Relaxed structures from a DFT study of interstitial H near the interface of HfO2 on Ge(001)

They can include metastable forms and reference structures, such as a clean host or a free molecule. Learned potentials proposed many of the starting structures, and made any amorphous part.

A periodic cell (Ge88H5Hf37O86, charge -1), relaxed in r2SCAN:
216
Lattice="11.3521 0 0 0 11.3521 0 -0.0988 -0.4446 27.7928" pbc="T T T"
Ge 11.079 8.858 0.408
Ge 0.422 2.497 0.48
Ge 8.194 5.548 0.517
Ge 5.892 7.973 0.488
Ge 2.718 0.08 0.592
Ge 8.753 0.045 0.652
Ge 5.169 3.271 0.661
Ge 3.362 5.042 0.661
Ge 9.845 7.073 1.647
Ge 7.106 9.821 1.697
Ge 4.248 1.411 1.932
Ge 1.518 4.128 1.948
Ge 1.325 9.938 1.938
Ge 10.12 1.443 2.041
Ge 4.245 6.928 1.959
Ge 6.981 4.133 2.051
Ge 11.315 5.644 3.122
Ge 8.508 8.446 3.239
Ge 5.695 11.241 3.184
Ge 2.788 8.443 3.256
Ge 8.533 2.772 3.362
Ge 2.828 2.712 3.456
Ge 5.675 5.626 3.476
Ge 0.031 11.294 3.491
Ge 1.362 6.996 4.649
Ge 7.103 1.262 4.685
Ge 9.959 4.262 4.695
Ge 4.254 9.877 4.665
Ge 4.25 4.165 4.826
Ge 7.118 7.082 4.78
Ge 9.896 9.829 4.757
Ge 1.44 1.345 4.898
Ge 5.719 2.705 6.136
Ge 2.781 5.622 6.124
Ge -0.014 8.403 6.127
Ge 8.493 -0.098 6.163
Ge -0.016 2.82 6.192
Ge 8.564 5.655 6.159
Ge 5.666 8.505 6.151
Ge 2.886 11.249 6.213
Ge 7.182 4.138 7.507
Ge 4.176 7.099 7.507
Ge 4.304 1.336 7.618
Ge 9.911 1.344 7.575
Ge 1.428 4.214 7.613
Ge 9.943 7.049 7.631
Ge 1.401 9.819 7.562
Ge 7.109 9.86 7.618
H 4.397 4.315 7.704
Ge 5.342 5.281 8.647
Ge 5.697 -0.092 9.036
Ge 11.315 -0.123 8.957
Ge 2.842 2.754 9.018
Ge 8.543 2.781 9.009
Ge -0.003 5.604 9.027
Ge 2.789 8.432 9.011
Ge 8.477 8.414 9.065
Ge 6.927 6.851 10.199
Ge 1.388 1.3 10.337
Ge 7.112 1.365 10.425
Ge 4.239 9.824 10.402
Ge 4.205 4.171 10.52
Ge 9.966 4.178 10.457
Ge 1.37 7.028 10.481
Ge 9.929 9.855 10.478
Ge 8.489 5.689 11.713
Ge 5.662 8.334 11.716
Ge 2.795 -0.094 11.755
Ge 0.03 2.673 11.824
Ge 8.571 0.015 11.882
Ge 5.691 2.752 11.866
Ge 2.732 5.573 11.911
Ge -0.011 8.452 11.975
Ge 7.038 9.886 13.058
Ge 4.157 1.343 13.179
Ge 7.307 4.093 13.15
Ge 4.205 6.985 13.229
Ge 1.315 4.134 13.321
Ge 9.877 6.975 13.342
Ge 1.479 9.912 13.341
Ge 10.037 1.34 13.423
Ge 5.889 5.626 14.301
Ge 5.503 -0.203 14.439
Ge 8.183 8.35 14.539
Ge 9.129 3.281 14.634
Ge 10.81 5.089 14.557
Ge 3.183 8.72 14.629
Ge 2.62 2.534 14.68
O 6.754 7.211 14.716
Ge 0.259 0.073 14.898
O 4.382 9.979 15.255
O 1.475 1.332 15.531
H 6.307 0.464 15.575
O 5.828 5.186 16.025
H 11.268 5.351 15.978
O 3.521 2.836 16.133
O 2.57 8.449 16.233
O 7.978 8.797 16.257
O 10.871 10.788 16.334
O 8.732 2.988 16.354
O 2.976 5.624 16.361
O 8.441 5.913 16.681
Hf 6.554 7.099 16.858
O -0.018 7.907 17.026
O 4.927 8.035 17.221
O 4.293 0.521 17.33
Hf 1.807 6.897 17.431
O 8.05 0.485 17.479
O 5.765 3.008 17.499
Hf 7.477 4.163 17.472
Hf 3.964 4.396 17.545
O 2.051 10.64 17.54
Hf 3.984 9.786 17.558
Hf 2.397 1.308 17.697
Hf 6.173 1.08 17.942
O 0.231 5.647 17.941
Hf 0.219 9.71 18.034
O 2.175 3.328 18.109
Hf 8.145 9.81 18.146
Hf 9.797 6.715 18.202
O 6.08 10.257 18.192
O 5.811 5.601 18.373
Hf 9.702 1.553 18.484
O 7.585 7.69 18.528
O 0.472 1.208 18.565
O 9.832 8.619 18.849
O 9.832 10.899 18.828
O 2.784 5.674 18.894
O 1.85 8.327 18.896
O 8.012 2.696 18.989
O 10.433 3.471 18.973
O 8.296 5.236 18.977
Hf 0.878 4.262 19.293
O 3.931 9.884 19.577
O 2.859 1.122 19.741
O 5.73 0.958 19.846
O 4.227 3.755 19.857
Hf 6.757 6.422 19.935
O 0.553 10.212 20.061
O 7.733 10.176 20.126
O 10.2 6.142 20.186
Hf 9.036 4.005 20.474
O 5.944 8.152 20.509
Hf 0.975 0.858 20.646
O 10.059 1.367 20.596
Hf 5.729 10.231 20.57
O 1.238 2.874 20.829
Hf 3.386 5.432 20.846
Hf 2.402 9.098 20.751
Hf 4.409 2.078 20.876
Hf 9.572 10.395 20.942
O 1.226 5.447 21.011
O 7.821 5.416 21.344
O 3.33 7.356 21.331
O 5.346 5.777 21.482
O 10.441 3.912 21.913
Hf 10.97 6.752 21.933
O 9.536 8.58 21.899
O 4.167 9.546 22.039
O 2.011 10.844 21.979
O 8.048 3.003 22.07
O 0.891 8.325 22.137
O 5.429 0.319 22.211
O 10.898 -0.128 22.359
O 8.365 0.137 22.35
Hf 5.155 7.759 22.403
O 3.21 1.747 22.469
O 5.333 3.133 22.474
O 3.029 4.389 22.528
Hf 1.003 3.892 22.629
Hf 9.67 1.834 22.734
O 6.744 9.219 22.716
Hf 6.752 4.487 22.782
Hf 3.648 -0.122 23.288
O 0.354 2.052 23.395
O 9.535 6.443 23.353
O 6.771 6.703 23.375
Hf 0.598 9.886 23.448
O 0.636 5.726 23.525
Hf 8.381 8.21 23.637
Hf 6.811 -0.178 23.724
Hf 3.859 3.199 23.958
O 4.597 7.488 24.329
O 2.435 9.88 24.3
O 9.566 3.411 24.427
O 10.329 9.066 24.432
O 9.278 0.983 24.606
O 5.005 10.43 24.613
O 6.715 1.638 24.728
O 1.877 3.694 24.665
O 7.4 4.541 24.736
O 4.919 4.729 24.718
O 3.118 1.398 24.913
O 7.97 9.89 24.885
O 0.288 -0.136 25.131
Hf 9.387 5.386 25.065
Hf 1.142 1.723 25.241
Hf 6.092 6.312 25.291
Hf 1.462 5.739 25.439
O 8.133 7.006 25.463
Hf 8.254 2.458 25.623
Hf 3.684 8.885 25.555
Hf 9.712 10.639 25.584
O 2.182 7.54 25.678
O 11.015 5.743 26.167
O 11.195 2.482 26.645
O 5.241 7.821 26.643
O 8.644 4.125 26.95
O 2.645 4.972 26.89
H 0.296 8.068 26.88
O 8.502 0.609 26.978
H 5.553 2.447 27.039
O 3.392 9.963 27.229
O 1.58 0.897 27.567
O 6.696 6.055 27.593
O 9.862 9.798 27.573

A periodic cell (Ge88H5Hf37O86, charge -1), relaxed in r2SCAN:
216
Lattice="11.3521 0 0 0 11.3521 0 -0.0988 -0.4446 27.7928" pbc="T T T"
Ge 11.072 8.863 0.393
Ge 0.406 2.499 0.48
Ge 8.187 5.547 0.515
Ge 5.88 7.975 0.494
Ge 8.728 0.043 0.646
Ge 2.702 0.084 0.595
Ge 5.146 3.264 0.644
Ge 3.351 5.046 0.663
Ge 9.86 7.066 1.633
Ge 7.068 9.847 1.699
Ge 4.245 1.404 1.931
Ge 1.313 9.928 1.931
Ge 10.101 1.436 2.035
Ge 1.507 4.126 1.953
Ge 6.962 4.123 2.031
Ge 4.211 6.944 1.952
Ge 11.311 5.635 3.145
Ge 8.514 8.463 3.186
Ge 5.617 11.196 3.229
Ge 2.819 8.504 3.279
Ge 2.815 2.698 3.45
Ge 8.523 2.774 3.354
Ge 5.655 5.625 3.441
Ge 0.022 11.289 3.479
Ge 1.386 7.016 4.63
Ge 7.079 1.264 4.66
Ge 9.964 4.228 4.718
Ge 7.177 7.036 4.685
Ge 9.89 9.819 4.743
Ge 4.245 4.156 4.808
Ge 4.396 9.696 4.806
Ge 1.453 1.309 4.896
Ge 8.489 -0.079 6.135
Ge 5.7 2.703 6.138
Ge 2.769 5.598 6.114
Ge -0.013 8.393 6.121
Ge 2.92 11.189 6.149
Ge -0.003 2.781 6.176
Ge 8.54 5.625 6.152
Ge 6.01 8.112 6.51
H 6.949 7.118 7.431
Ge 7.089 4.173 7.54
Ge 1.403 9.83 7.538
Ge 4.269 1.321 7.585
Ge 9.898 1.347 7.566
Ge 1.41 4.204 7.598
Ge 4.138 6.973 7.599
Ge 9.93 7.034 7.607
Ge 7.142 9.934 7.652
Ge -0.023 -0.109 8.951
Ge 5.678 -0.061 9.035
Ge 2.857 2.769 8.984
Ge 8.501 2.783 8.99
Ge -0.009 5.608 9.017
Ge 5.615 5.557 8.966
Ge 2.755 8.412 9.004
Ge 8.554 8.493 9.05
Ge 1.404 1.317 10.326
Ge 7.066 7.006 10.324
Ge 7.114 1.359 10.432
Ge 9.96 4.164 10.427
Ge 4.226 9.817 10.37
Ge 4.249 4.175 10.47
Ge 1.356 7.023 10.489
Ge 9.982 9.872 10.515
Ge 2.801 -0.094 11.742
Ge 0.03 2.675 11.814
Ge 8.523 5.659 11.75
Ge 5.627 8.368 11.757
Ge 8.586 0.017 11.885
Ge 5.685 2.738 11.857
Ge 2.74 5.552 11.876
Ge 0.013 8.455 12.003
Ge 7.05 9.9 13.066
Ge 4.155 1.339 13.18
Ge 7.286 4.082 13.154
Ge 4.185 6.964 13.232
Ge 1.319 4.133 13.309
Ge 1.493 9.925 13.349
Ge 10.042 1.342 13.424
Ge 9.889 6.986 13.358
Ge 5.885 5.628 14.305
Ge 5.507 -0.198 14.445
Ge 8.178 8.348 14.543
Ge 9.125 3.281 14.627
Ge 10.814 5.086 14.551
Ge 3.188 8.723 14.631
Ge 2.619 2.535 14.68
O 6.746 7.213 14.713
Ge 0.262 0.077 14.906
O 4.402 9.968 15.255
O 1.473 1.338 15.536
H 6.317 0.469 15.575
O 5.825 5.187 16.024
H 11.264 5.347 15.975
O 3.531 2.843 16.122
O 2.575 8.45 16.231
O 8.724 2.994 16.342
O 7.974 8.798 16.256
O 10.871 10.789 16.338
O 2.979 5.625 16.355
O 8.44 5.916 16.676
Hf 6.552 7.1 16.861
O -0.008 7.906 17.019
O 4.923 8.03 17.228
O 4.296 0.523 17.329
Hf 1.812 6.897 17.43
O 8.055 0.486 17.484
O 5.764 3.008 17.499
Hf 7.476 4.163 17.474
Hf 3.966 4.396 17.542
O 2.055 10.639 17.536
Hf 3.99 9.786 17.564
Hf 2.4 1.304 17.709
Hf 6.176 1.081 17.948
O 0.236 5.643 17.931
Hf 0.223 9.707 18.038
O 2.178 3.326 18.103
Hf 8.146 9.81 18.149
Hf 9.802 6.71 18.195
O 6.081 10.259 18.183
O 5.814 5.599 18.371
Hf 9.706 1.549 18.496
O 7.582 7.693 18.527
O 0.472 1.205 18.568
O 9.832 8.614 18.831
O 9.832 10.895 18.842
O 2.787 5.671 18.89
O 1.853 8.326 18.895
O 8.012 2.699 18.985
O 10.434 3.472 18.969
O 8.298 5.24 18.973
Hf 0.881 4.261 19.29
O 3.932 9.886 19.58
O 2.86 1.12 19.746
O 5.73 0.956 19.85
O 4.227 3.752 19.859
Hf 6.757 6.426 19.936
O 0.565 10.212 20.058
O 7.727 10.174 20.125
O 10.206 6.142 20.179
Hf 9.041 4.012 20.472
O 5.938 8.152 20.507
O 10.057 1.374 20.6
Hf 5.726 10.231 20.581
Hf 0.973 0.856 20.655
O 1.235 2.873 20.825
Hf 3.386 5.43 20.845
Hf 2.4 9.1 20.754
Hf 4.411 2.078 20.886
O 1.228 5.445 21.005
Hf 9.559 10.401 20.955
O 7.827 5.426 21.341
O 3.328 7.355 21.33
O 5.347 5.775 21.478
O 10.44 3.921 21.914
Hf 10.97 6.749 21.933
O 9.529 8.581 21.896
O 4.162 9.547 22.042
O 2.007 10.845 21.983
O 8.045 3.009 22.057
O 0.887 8.325 22.135
O 5.421 0.323 22.214
O 8.358 0.142 22.347
O 10.896 -0.127 22.358
Hf 5.149 7.759 22.404
O 3.203 1.751 22.471
O 5.331 3.139 22.485
O 3.03 4.391 22.529
Hf 1.004 3.892 22.628
Hf 9.663 1.843 22.74
O 6.737 9.224 22.708
Hf 6.754 4.493 22.775
Hf 3.642 -0.118 23.295
O 0.345 2.055 23.396
O 9.533 6.443 23.353
O 6.763 6.705 23.372
O 0.641 5.727 23.516
Hf 0.593 9.885 23.451
Hf 8.374 8.207 23.635
Hf 6.803 -0.178 23.729
Hf 3.854 3.204 23.969
O 4.593 7.493 24.327
O 2.43 9.88 24.301
O 9.545 3.408 24.42
O 10.323 9.066 24.428
O 9.269 0.98 24.602
O 5.002 10.434 24.614
O 6.706 1.638 24.727
O 1.869 3.693 24.662
O 7.38 4.547 24.729
O 4.891 4.734 24.749
O 3.112 1.398 24.914
O 7.962 9.888 24.88
O 0.281 -0.135 25.13
Hf 9.37 5.385 25.066
Hf 1.134 1.724 25.247
Hf 6.08 6.314 25.294
Hf 1.453 5.737 25.439
O 8.125 7.009 25.458
Hf 8.246 2.449 25.629
Hf 3.676 8.884 25.562
Hf 9.704 10.637 25.584
O 2.18 7.536 25.677
O 11.003 5.742 26.155
O 11.179 2.484 26.642
O 5.23 7.821 26.645
O 8.632 4.129 26.939
O 2.607 4.96 26.899
H 0.271 8.078 26.855
O 8.49 0.613 26.971
H 5.525 2.438 27.02
O 3.374 9.972 27.223
O 1.568 0.905 27.561
O 6.696 6.065 27.591
O 9.832 9.793 27.564

A periodic cell (Ge88H5Hf37O86, charge -1), relaxed in r2SCAN:
216
Lattice="11.3521 0 0 0 11.3521 0 -0.0988 -0.4446 27.7928" pbc="T T T"
Ge 11.073 8.849 0.403
Ge 0.425 2.485 0.482
Ge 8.197 5.543 0.519
Ge 5.89 7.968 0.488
Ge 2.717 0.071 0.594
Ge 3.36 5.021 0.647
Ge 8.752 0.05 0.653
Ge 5.177 3.258 0.659
Ge 9.876 7.046 1.645
Ge 7.097 9.835 1.685
Ge 4.248 1.402 1.935
Ge 1.514 4.127 1.943
Ge 4.229 6.915 1.936
Ge 1.317 9.927 1.934
Ge 10.113 1.448 2.047
Ge 6.997 4.106 2.046
Ge 11.273 5.572 3.164
Ge 2.785 8.437 3.25
Ge 8.523 8.454 3.186
Ge 5.687 11.238 3.206
Ge 2.816 2.701 3.448
Ge 8.589 2.823 3.402
Ge 5.667 5.611 3.436
Ge 0.025 11.287 3.483
Ge 1.366 6.972 4.628
Ge 7.124 1.287 4.666
Ge 7.067 7.14 4.679
Ge 9.885 9.821 4.745
Ge 4.221 9.882 4.684
Ge 4.242 4.16 4.807
Ge 1.412 1.354 4.895
Ge 9.806 4.42 4.856
Ge 5.692 2.689 6.123
Ge 11.281 2.845 6.128
Ge 2.781 5.601 6.13
Ge -0.002 8.392 6.102
Ge 5.638 8.482 6.138
Ge 2.849 -0.093 6.199
Ge 8.483 -0.097 6.155
Ge 8.165 5.985 6.507
H 7.164 6.92 7.426
Ge 4.216 7.011 7.54
Ge 4.29 1.32 7.605
Ge 9.921 1.342 7.55
Ge 7.051 4.096 7.591
Ge 1.41 4.178 7.581
Ge 1.4 9.804 7.553
Ge 7.091 9.85 7.593
Ge 10.003 7.07 7.656
Ge -0.024 -0.112 8.953
Ge 5.697 -0.097 9.024
Ge 8.52 2.748 8.997
Ge 2.856 2.769 8.986
Ge 0.023 5.586 9.022
Ge 5.615 5.558 8.963
Ge 2.791 8.391 8.991
Ge 8.548 8.49 9.045
Ge 1.404 1.315 10.326
Ge 7.066 7.004 10.325
Ge 7.108 1.348 10.43
Ge 9.957 4.164 10.423
Ge 4.223 9.818 10.372
Ge 4.217 4.208 10.468
Ge 1.365 7.027 10.484
Ge 9.946 9.901 10.512
Ge 2.797 -0.093 11.744
Ge 8.52 5.657 11.749
Ge 0.027 2.677 11.812
Ge 5.673 2.753 11.831
Ge 5.626 8.368 11.757
Ge 8.573 0.032 11.907
Ge 2.724 5.564 11.896
Ge -0.004 8.464 11.976
Ge 7.282 4.076 13.146
Ge 7.045 9.898 13.073
Ge 4.154 1.348 13.169
Ge 4.188 6.966 13.238
Ge 1.31 4.133 13.316
Ge 9.89 6.988 13.348
Ge 1.482 9.921 13.34
Ge 10.043 1.349 13.43
Ge 5.886 5.624 14.304
Ge 5.5 -0.193 14.44
Ge 8.181 8.346 14.542
Ge 9.121 3.285 14.628
Ge 10.806 5.091 14.553
Ge 3.179 8.723 14.629
Ge 2.618 2.534 14.678
O 6.755 7.205 14.712
Ge 0.261 0.076 14.904
O 4.384 9.98 15.248
O 1.478 1.332 15.534
H 6.306 0.474 15.573
O 5.827 5.182 16.023
H 11.256 5.354 15.977
O 3.533 2.84 16.119
O 2.571 8.449 16.231
O 8.72 2.991 16.341
O 7.98 8.792 16.256
O 10.873 10.785 16.336
O 2.978 5.623 16.353
O 8.442 5.91 16.678
Hf 6.556 7.096 16.86
O -0.012 7.903 17.021
O 4.929 8.034 17.213
O 4.297 0.521 17.33
Hf 1.81 6.893 17.428
O 8.057 0.482 17.482
O 5.764 3.005 17.5
Hf 7.476 4.159 17.476
Hf 3.966 4.392 17.539
O 2.055 10.636 17.537
Hf 3.991 9.785 17.56
Hf 2.4 1.3 17.706
Hf 6.179 1.078 17.947
O 0.235 5.64 17.932
Hf 0.224 9.703 18.037
O 2.178 3.323 18.099
Hf 8.148 9.806 18.149
Hf 9.801 6.707 18.199
O 6.083 10.256 18.183
O 5.814 5.599 18.37
Hf 9.707 1.545 18.496
O 7.584 7.688 18.528
O 0.473 1.202 18.567
O 9.834 8.611 18.839
O 9.835 10.89 18.839
O 2.788 5.668 18.887
O 1.853 8.321 18.894
O 8.012 2.693 18.986
O 10.433 3.468 18.969
O 8.298 5.234 18.976
Hf 0.881 4.256 19.288
O 3.935 9.88 19.577
O 2.86 1.115 19.744
O 5.732 0.951 19.849
O 4.228 3.748 19.854
Hf 6.759 6.419 19.937
O 0.565 10.208 20.058
O 7.73 10.17 20.125
O 10.205 6.136 20.18
Hf 9.04 4.005 20.475
O 5.942 8.147 20.507
O 10.06 1.367 20.6
Hf 5.729 10.226 20.579
Hf 0.975 0.851 20.656
O 1.238 2.868 20.822
Hf 3.388 5.426 20.841
Hf 2.404 9.094 20.752
Hf 4.412 2.074 20.879
O 1.23 5.44 21.002
Hf 9.566 10.391 20.951
O 7.825 5.416 21.344
O 3.331 7.35 21.329
O 5.348 5.771 21.478
O 10.444 3.917 21.913
Hf 10.974 6.743 21.933
O 9.534 8.573 21.896
O 4.167 9.54 22.04
O 2.012 10.838 21.982
O 8.05 3.002 22.064
O 0.891 8.319 22.133
O 5.427 0.315 22.214
O 8.364 0.133 22.348
O 10.9 -0.136 22.356
Hf 5.154 7.753 22.404
O 3.207 1.742 22.466
O 5.335 3.127 22.475
O 3.033 4.382 22.521
Hf 1.007 3.886 22.625
Hf 9.667 1.833 22.739
O 6.743 9.216 22.711
Hf 6.752 4.484 22.781
Hf 3.648 -0.126 23.293
O 0.353 2.045 23.389
O 9.54 6.436 23.355
O 6.771 6.7 23.372
O 0.648 5.722 23.516
Hf 0.599 9.878 23.45
Hf 8.381 8.201 23.636
Hf 6.81 -0.184 23.729
Hf 3.858 3.195 23.959
O 4.597 7.483 24.327
O 2.437 9.871 24.3
O 9.562 3.401 24.425
O 10.33 9.058 24.429
O 9.28 0.973 24.603
O 5.008 10.426 24.613
O 6.718 1.631 24.729
O 1.875 3.685 24.655
O 7.396 4.54 24.732
O 4.916 4.726 24.715
O 3.12 1.391 24.91
O 7.97 9.883 24.882
O 0.289 -0.143 25.128
Hf 9.382 5.378 25.068
Hf 1.141 1.716 25.241
Hf 6.093 6.308 25.291
Hf 1.463 5.731 25.435
O 8.133 7.003 25.458
Hf 8.258 2.444 25.63
Hf 3.685 8.876 25.559
Hf 9.713 10.63 25.585
O 2.186 7.53 25.681
O 11.017 5.733 26.158
O 11.197 2.471 26.644
O 5.245 7.817 26.639
O 8.643 4.124 26.942
O 2.645 4.946 26.873
H 0.286 8.069 26.869
O 8.507 0.61 26.972
H 5.544 2.415 27.036
O 3.393 9.954 27.23
O 1.584 0.887 27.56
O 6.703 6.057 27.591
O 9.851 9.791 27.57

A periodic cell (Ge88H5Hf37O86, charge -1), relaxed in r2SCAN:
216
Lattice="11.3521 0 0 0 11.3521 0 -0.0988 -0.4446 27.7928" pbc="T T T"
Ge 11.078 8.851 0.416
Ge 0.422 2.511 0.486
Ge 8.185 5.538 0.508
Ge 5.884 7.977 0.482
Ge 2.715 0.088 0.599
Ge 8.751 0.042 0.66
Ge 5.13 3.232 0.665
Ge 3.317 5.011 0.68
Ge 9.842 7.063 1.648
Ge 7.099 9.823 1.7
Ge 4.214 6.929 1.918
Ge 1.318 9.943 1.943
Ge 4.19 1.422 1.996
Ge 10.119 1.447 2.044
Ge 1.523 4.075 2.024
Ge 6.964 4.107 2.016
Ge 11.296 5.616 3.127
Ge 8.527 8.466 3.227
Ge 5.664 11.225 3.185
Ge 2.771 8.432 3.257
Ge 8.512 2.761 3.361
Ge 5.714 5.678 3.386
Ge 0.042 -0.041 3.5
Ge 2.956 2.843 3.6
Ge 1.318 7.002 4.649
Ge 7.107 1.219 4.681
Ge 9.928 4.245 4.716
Ge 7.132 7.1 4.731
Ge 4.237 9.852 4.685
Ge 9.906 9.839 4.751
Ge 1.473 1.381 4.854
Ge 4.531 4.454 5.105
Ge 2.699 5.644 6.148
Ge 5.644 8.443 6.145
Ge 11.31 8.399 6.128
Ge 5.739 2.623 6.154
Ge 11.32 2.78 6.174
H 5.432 5.353 6.181
Ge 8.498 5.635 6.157
Ge 2.843 11.238 6.196
Ge 8.489 11.228 6.161
Ge 7.084 4.152 7.548
Ge 4.288 1.293 7.606
Ge 9.886 1.338 7.574
Ge 1.379 4.201 7.602
Ge 4.19 7.01 7.551
Ge 9.921 7.01 7.608
Ge 1.392 9.797 7.562
Ge 7.066 9.845 7.591
Ge -0.03 -0.115 8.95
Ge 5.623 5.569 8.943
Ge 5.684 -0.107 9.043
Ge 2.852 2.768 8.973
Ge 8.514 2.788 9.003
Ge -0.022 5.596 9.037
Ge 2.792 8.408 9.008
Ge 8.51 8.454 9.016
Ge 1.401 1.315 10.324
Ge 7.05 6.993 10.337
Ge 7.114 1.349 10.416
Ge 4.234 4.197 10.45
Ge 4.213 9.823 10.397
Ge 9.96 4.154 10.451
Ge 1.356 7.03 10.476
Ge 9.941 9.868 10.482
Ge 2.789 -0.085 11.756
Ge 0.035 2.668 11.822
Ge 5.676 2.743 11.825
Ge 8.517 5.652 11.754
Ge 5.617 8.367 11.763
Ge 8.57 0.012 11.882
Ge 2.728 5.561 11.875
Ge -0.012 8.452 11.975
Ge 7.271 4.076 13.144
Ge 7.042 9.895 13.07
Ge 4.151 1.355 13.174
Ge 4.181 6.962 13.237
Ge 1.32 4.131 13.313
Ge 1.469 9.922 13.34
Ge 10.039 1.333 13.419
Ge 9.883 6.985 13.355
Ge 5.878 5.62 14.306
Ge 5.498 -0.191 14.436
Ge 10.805 5.081 14.544
Ge 8.174 8.345 14.543
Ge 9.113 3.276 14.612
Ge 3.173 8.724 14.625
Ge 2.617 2.536 14.686
O 6.747 7.203 14.71
Ge 0.255 0.074 14.909
O 4.379 9.982 15.241
O 1.472 1.334 15.534
H 6.306 0.47 15.571
O 5.829 5.179 16.025
H 11.251 5.334 15.972
O 3.526 2.834 16.132
O 2.572 8.447 16.228
O 8.71 2.991 16.325
O 7.973 8.794 16.255
O 10.869 10.789 16.346
O 2.983 5.62 16.357
O 8.444 5.913 16.672
Hf 6.554 7.095 16.859
O -0.006 7.901 17.016
O 4.929 8.037 17.21
O 4.301 0.522 17.333
Hf 1.813 6.893 17.427
O 8.061 0.479 17.484
O 5.764 3.005 17.502
Hf 7.476 4.159 17.469
Hf 3.966 4.39 17.548
O 2.057 10.637 17.534
Hf 3.992 9.788 17.558
Hf 2.403 1.301 17.711
O 0.238 5.636 17.922
Hf 6.183 1.08 17.953
Hf 0.226 9.702 18.04
O 2.177 3.323 18.11
Hf 9.805 6.703 18.19
Hf 8.149 9.804 18.151
O 6.083 10.258 18.187
O 5.813 5.6 18.369
Hf 9.711 1.539 18.5
O 7.582 7.689 18.525
O 0.476 1.197 18.571
O 9.834 8.607 18.827
O 2.787 5.668 18.892
O 1.852 8.32 18.894
O 9.834 10.887 18.85
O 8.014 2.692 18.977
O 10.437 3.465 18.965
O 8.3 5.234 18.969
Hf 0.88 4.262 19.293
O 3.932 9.879 19.575
O 2.864 1.117 19.749
O 5.733 0.955 19.853
O 4.231 3.748 19.862
Hf 6.759 6.423 19.934
O 0.572 10.208 20.059
O 7.728 10.169 20.128
O 10.215 6.131 20.173
Hf 9.045 4.007 20.468
O 5.942 8.149 20.507
O 10.059 1.371 20.602
Hf 5.725 10.227 20.576
Hf 0.977 0.852 20.658
O 1.236 2.87 20.825
Hf 3.389 5.425 20.847
Hf 2.402 9.094 20.753
Hf 4.414 2.075 20.892
O 1.233 5.441 21.009
Hf 9.558 10.397 20.961
O 7.835 5.425 21.336
O 3.332 7.35 21.329
O 5.351 5.77 21.476
O 10.444 3.921 21.912
Hf 10.973 6.739 21.933
O 9.532 8.576 21.898
O 8.048 3.005 22.05
O 4.166 9.544 22.038
O 2.01 10.838 21.985
O 0.889 8.317 22.133
O 5.423 0.319 22.216
O 10.9 -0.133 22.36
O 8.361 0.139 22.353
Hf 5.152 7.755 22.404
O 3.203 1.745 22.472
O 5.333 3.136 22.494
O 3.034 4.387 22.532
Hf 1.008 3.887 22.629
Hf 9.665 1.838 22.742
O 6.742 9.217 22.714
Hf 6.762 4.489 22.768
Hf 3.643 -0.124 23.296
O 0.347 2.05 23.396
O 9.533 6.436 23.351
O 6.764 6.7 23.37
Hf 0.596 9.877 23.45
O 0.642 5.721 23.519
Hf 8.377 8.2 23.639
Hf 6.803 -0.19 23.733
Hf 3.854 3.201 23.976
O 4.588 7.483 24.323
O 2.435 9.865 24.297
O 9.54 3.399 24.415
O 10.329 9.056 24.432
O 9.29 0.97 24.609
O 5.004 10.428 24.614
O 6.723 1.624 24.735
O 1.87 3.686 24.662
O 7.375 4.547 24.72
O 4.877 4.728 24.776
O 3.115 1.391 24.915
O 7.971 9.883 24.885
O 0.291 -0.147 25.132
Hf 9.368 5.378 25.065
Hf 1.136 1.715 25.249
Hf 6.078 6.307 25.29
Hf 1.451 5.727 25.446
O 8.127 7.003 25.458
Hf 8.261 2.431 25.636
Hf 3.677 8.877 25.564
Hf 9.715 10.625 25.591
O 2.191 7.521 25.694
O 10.998 5.743 26.153
O 11.185 2.476 26.641
O 5.253 7.835 26.63
O 8.636 4.13 26.927
O 2.572 4.93 26.917
H 0.288 8.063 26.884
O 8.506 0.602 26.979
H 5.506 2.399 27.042
O 3.376 9.968 27.224
O 1.574 0.904 27.567
O 6.689 6.056 27.589
O 9.853 9.787 27.58
